Calculated properties

Formula & Space group & Method & Density of states at the Fermi energy [states/eV per atom] & Average electron speed at the Fermi level [10⁵ m/s] \\
\hline
ordered GaTe0.5S0.5 & No. 166 & RPBE & 0.427 & 9.429 \\